Computed values

r²SCAN gives Al2Ag2Sr (P4/nmm) an enthalpy of formation of -0.3 eV atom⁻¹. r2SCAN+rVV10 gives C11H16Cl3N5Pd (P-1) a m*_DOS (electrons) of 4.9 m_0, an effective DOS N_c (T = 300 K) of 2.7e+20 per cm³, an energy separation to the next conduction band of 0.01 eV, an effective mass of a hole (m*_h) of 18 m_0, a hole density-of-states effective mass of 13 m_0 and an effective valence band density of states (300 K) of 1.1e+21 per cm³.